First-principles data

LiAcSbH (P3m1), neutral H vacancy, 32-atom cell, from the pure elements by DFT-PBEsol (remark: doubtful) -> formation enthalpy 1.01 eV
hexagonal SrPdIn(10-10) slab (P-62m), 19.6-Å-thick slab by DFT-r2SCAN -> mean nearest-neighbour distance 2.946 Å, vertical distance between the film's topmost and bottommost nuclei 18.59 Å, minimum distance between any two atoms 2.737 Å
hexagonal Nb5Si3 by N12 -> average DOS within approximately ±0.4 eV of the Fermi level 0.737 states/eV per atom
monoclinic Ta3NbAs4Se4 (C2) by r2SCAN+SOC -> calculated E_gap 0.00 eV
triclinic SrBiAsO5 (P-1), substitutional N impurity at the O site (site 5 of 5), 1-in-30 replacement by DFT-r2SCAN -> a-axis length 5.894 Å, lattice constant b 7.063 Å, length of lattice vector c 7.109 Å, average nearest-neighbor distance at the doped site 1.788 Å, volumetric strain based on volume per atom 0.568 %
TaMnNiRh5 (Pmmm) by DFT-r2SCAN -> formation energy from the elements -0.40 eV atom⁻¹
Cr3Co (Cmcm), (001) surface, 8.0 Å film by optB88-vdW (remark: doubtful) -> average DOS within approximately ±0.2 eV of the Fermi level 1.254 states/eV per atom, spin polarisation near the Fermi level 31.59 %, max. atomic spin moment ms 1.542 μB
trigonal TlCdCrCl6(11-20) slab (P312), 6.5-Å-thick slab by optB88-vdW -> EA 5.67 eV